DFT results

Crystal	System	Method	Remark	Result
W(110) with 0.9 F/nm² on the terrace	etch step *W + *F → WF(g) (the W is an adatom, and takes F from the terrace), 1.13 nm² cell	rev-vdW-DF2//r2SCAN+rVV10	not checked against measurements; a higher saddle may lie on the way; the saddle may be that of another motion	activation barrier 0.33 eV
otherwise clean Si0.5Ge0.5(001)-(2×1) coherently strained to Si (−2.0% strain)	reaction H* + H* → H2(g) (recombinative desorption) at neighbouring atoms of two dimers in one row (Ge-H and Ge-H), 2.36 nm² cell	RPBE//r2SCAN+rVV10	r2SCAN+rVV10 missed its lab check on barriers; a state with two lone dangling bonds may have a lower, spin-polarized form; one random arrangement of the alloy	activation barrier 1.21 eV; ΔE‡_rev (adsorbed products) 0.71 eV
F/NH-terminated β-Si3N4(0001) (6.0 F/nm², 6.0 NH/nm²)	etch step (*N)SiF3 + CHF3(g) → *N(CHF2) + SiF4(g) (CHF3 breaking the last Si-N back bond; once the site has reacted with 2 HF), 1.50 nm² cell	rev-vdW-DF2//r2SCAN+rVV10	r2SCAN+rVV10 missed its lab check on barriers; a lower path may exist	intrinsic barrier from the adsorbed state 3.12 eV; ΔETS (relative to the separated reactants) 2.83 eV; barrier for the reverse step, starting from the adsorbed products 3.52 eV; effective activation energy Ea,eff (largest uphill climb from any state to a later one, desorption included) 3.12 eV
otherwise hydrogen-covered (000-1) face of 4H-SiC with bilayer steps	reaction SiCl3CH3(g) → SiCl2CH3* + Cl* (dissociative adsorption; SiCl2CH3 goes to the C atom and Cl to the Si atom) at an atom of a step's edge and a top atom bonded to it (bare Si and bare C), 2.62 nm² cell	ωB97M-V//r2SCAN+rVV10	r2SCAN+rVV10 missed its lab check on barriers	forward reaction barrier from the adsorbed state 0.15 eV; energy of the transition state above the separated reactants -0.50 eV; reverse activation energy 2.99 eV; ΔE‡_overall, largest rise from any state to a subsequent one 0.15 eV
hydroxylated bixbyite Y2O3(111), with 3.1 bridging OH per nm²	reaction O-H* + MoO2Cl2 → O-MoO2Cl* + HCl (first ligand exchange), 1.94 nm² cell	ωB97M-V//r2SCAN+rVV10	r2SCAN+rVV10 missed its lab check on barriers; a higher saddle may lie on the way; a lower path may exist	forward reaction barrier from the adsorbed state 2.03 eV; energy of the transition state above the separated reactants -0.87 eV; ΔE‡_rev (adsorbed products) 0.53 eV
amorphous SiO2 with 4.1 OH per nm²	reaction O-H* + Ge2H6 → O-GeH3* + GeH4, 1.45 nm² cell	r2SCAN+rVV10	this method missed its lab check on barriers; one patch of a glass that a learned potential made; the slab has a lower form	transition-state energy relative to the adsorbed state 2.10 eV; saddle-point energy relative to the isolated reactants 1.57 eV
RuAl(110) with a terrace F coverage of 9.0 nm⁻²	etch step *AlF2 + *F → AlF3(g) (the Al is an adatom, and takes F from the terrace), 1.00 nm² cell	rev-vdW-DF2//r2SCAN+rVV10	not checked against measurements; its electronic state is in doubt; other bonds change too; r2SCAN+rVV10's magnetism here may be an artefact	ETS − EIS 0.87 eV; barrier for the reverse step, starting from the adsorbed products 0.50 eV; effective activation energy Ea,eff (largest uphill climb from any state to a later one, desorption included) 1.86 eV
hydroxylated monoclinic ZrO2(-111), with 4.5 bridging OH per nm²	reaction aniline → NHPh* + H* (by N-H scission), 1.33 nm² cell	ωB97M-V//r2SCAN+rVV10	r2SCAN+rVV10 missed its lab check on barriers; includes a rearrangement of the surface	transition-state energy relative to the adsorbed state 0.99 eV
H/Ge(111)	reaction Si2H6(g) + H* → Si2H5* + H2(g) (exchange with a surface group; the molecule's Si atom gives one of its own H atoms to the leaving group, and takes the surface's) at a surface Ge atom, 1.25 nm² cell	RPBE//r2SCAN+rVV10	not checked against measurements	forward reaction barrier from the adsorbed state 2.06 eV; energy of the transition state above the separated reactants 2.23 eV; ΔE‡_rev (adsorbed products) 2.25 eV; maximum uphill energy along the full pathway through desorption, from any state to any later one 2.23 eV
hydroxylated wurtzite ZnO(0001) (5.6 bridging OH nm⁻²)	reaction O-H* + O-Sn(NMe2)3* → (O)2Sn(NMe2)2* + HNMe2 (later ligand exchange; following O-H* + Sn(NMe2)4 → O-Sn(NMe2)3* + HNMe2; the grafted Sn is bonded to one O and one OH of the surface), 1.08 nm² cell	RPBE//r2SCAN+rVV10	r2SCAN+rVV10 missed its lab check on barriers; the polar slab has an unscreened field	activation barrier 0.02 eV; ΔE‡_rev (adsorbed products) 0.80 eV; maximum uphill energy along the full pathway through desorption, from any state to any later one 0.02 eV
dimerized Si(100)-(2×1) with one terminal Si-Br bond per dimer atom	etch step (*Si)2(*SiBr)SiBr + HF(g) → (*Si)2(*SiBr)SiF + HBr(g) (HF replacing Br), 1.18 nm² cell	HSE06-D3(BJ)//r2SCAN+rVV10	r2SCAN+rVV10 missed its lab check on barriers	ΔE‡ relative to the adsorbed reactants 1.26 eV; ΔETS vs. isolated reactants 1.14 eV; ΔE‡_rev (adsorbed products → TS) 1.31 eV; largest forward energy span between any two states of the reaction profile, including desorption 1.26 eV
InGaZnO4 (amorphous, OH coverage 6.9 nm⁻²)	reaction O-H* + AlMe2(OiPr) → O-AlMe(OiPr)* + CH4 (first ligand exchange), 1.16 nm² cell	HSE06-D3(BJ)//r2SCAN+rVV10	r2SCAN+rVV10 missed its lab check on barriers; one patch of a glass that a learned potential made; the saddle covers only part of the step	barrier height ΔE‡ referenced to the adsorbed reactant state 0.91 eV; ΔETS (vs. separated reactants) -1.99 eV; ΔE‡_rev (adsorbed products → TS) 1.81 eV